Calculated properties

According to LAK on r2SCAN geometries, an O atom (bonded to 1 In, 1 Ga and 1 Zn; 2.74 Å from the defect) at an O vacancy (charge 0; the missing O was bonded to 1 In, 1 Ga and 2 Zn; nearest metals Ga at 1.6 Å, Zn at 1.9 Å, Zn at 2.5 Å, In at 2.5 Å and Ga at 3.5 Å) in amorphous InGaZnO4 (cooled at 3 K/ps) (remark: such values missed their lab check; a learned potential made the glass) has a ¹⁷O NMR quadrupolar coupling parameter C_Q of 5.73 MHz.